- ordered RhIn0.5Al0.5 [P4/mmm, No. 123]: DFT (r2SCAN) bulk elastic modulus 189 GPa
- YCuS2 [P2/m]: DFT (r2SCAN) bulk elastic modulus 71 GPa
- hexalithium uranate [R-3m, No. 166]: DFT (r2SCAN) bulk elastic modulus 84 GPa
- Ba2 Rh1 Zn1 [R3m, No. 160]: r²SCAN+rVV10 bulk elastic modulus 19 GPa
- Ge4 Mn4 Y1 Zr1 [P4/mmm, No. 123]: DFT (r2SCAN) bulk elastic modulus 92 GPa
- Al1 Ni7 P2 [I4/mmm, No. 139]: DFT (r2SCAN) bulk elastic modulus 203 GPa
- Sn1 Ti1 V1 [I4/mmm, No. 139]: DFT (r2SCAN) bulk elastic modulus 106 GPa
- Cu1 Pd1 Zn4 [C2/m, No. 12]: DFT (r2SCAN) bulk elastic modulus 129 GPa
- Mo1 O4 Ta1 [I4_1md, No. 109]: r²SCAN+U bulk elastic modulus 241 GPa
- La2 O9 Ti3 [P-1, No. 2]: DFT (r2SCAN) bulk elastic modulus 131 GPa
- Bi2In4S9 [P-3c1]: DFT (r2SCAN) bulk elastic modulus 76 GPa
- ordered Ta0.5Nb2.5Ru [I4/mmm, No. 139]: DFT (r2SCAN) bulk elastic modulus 219 GPa
- Ag1 Pd4 Sr1 [F-43m, No. 216]: DFT (r2SCAN) bulk elastic modulus 108 GPa
- antiperovskite manganese copper nitride: DFT (r2SCAN) bulk elastic modulus 132 GPa
- Co2 O9 Ru1 Sr3 [P1, No. 1]: r²SCAN+U bulk elastic modulus 150 GPa
- Ni3 O6 Pt1 [R3, No. 146]: r²SCAN+U bulk elastic modulus 195 GPa
- Fe2Ru4GaAl [P4/mmm]: DFT (r2SCAN) bulk elastic modulus 234 GPa
- ordered CaIr2Sn0.5Ge1.5 [P-4m2, No. 115]: DFT (r2SCAN) bulk elastic modulus 142 GPa
- Cd5 O6 Zn1 [C2/m, No. 12]: DFT (r2SCAN) bulk elastic modulus 152 GPa
- Bi1 H1 O6 Se2 [Cc, No. 9]: r²SCAN+rVV10 bulk elastic modulus 27 GPa
- bismuth zinc titanate [Cm, No. 8]: r²SCAN+rVV10 bulk elastic modulus 81 GPa
- Ga3 Ni1 Zr4 [Pmm2, No. 25]: DFT (r2SCAN) bulk elastic modulus 127 GPa
- barium tetrathiophosphate [P2_1/c, No. 14]: r²SCAN+rVV10 bulk elastic modulus 36 GPa
- CaSc2In9 [P4/mmm]: DFT (r2SCAN) bulk elastic modulus 55 GPa
- As2 Ca2 Mn2 N1 [I4/mmm, No. 139]: DFT (r2SCAN) bulk elastic modulus 75 GPa
- La2CoCrO6 [R-3]: r²SCAN+U bulk elastic modulus 188 GPa
- Zr12In3Al [P4/mmm]: DFT (r2SCAN) bulk elastic modulus 100 GPa
- Ag6 La2 Y1 [P6/mmm, No. 191]: DFT (r2SCAN) bulk elastic modulus 62 GPa
- zinc metaarsenite [P2_1/c, No. 14]: r²SCAN+rVV10 bulk elastic modulus 40 GPa
- Au1 Ba1 Cu5 P2 [P4/mmm, No. 123]: DFT (r2SCAN) bulk elastic modulus 80 GPa
- As1 Ba1 Li1 [P-6m2, No. 187]: r²SCAN+rVV10 bulk elastic modulus 38 GPa
- Y2Ni3Si2 [C2/m]: DFT (r2SCAN) bulk elastic modulus 119 GPa